{"compound": "La2Pt2Sn", "space_group": "P2/m, No. 10", "method": "r2SCAN", "average volume per atom [Å^3/atom]": 25.3}
{"compound": "Cd6MgMnS4Se4", "space_group": "P2/m, No. 10", "method": "PBEsol", "average volume per atom [Å^3/atom]": 20.4}
{"compound": "LiAl4InS4Se4", "space_group": "P-42m", "method": "r2SCAN", "average volume per atom [Å^3/atom]": 23.5}
{"compound": "PbBiSbO6", "space_group": "P312", "method": "r²SCAN-L", "average volume per atom [Å^3/atom]": 15.5}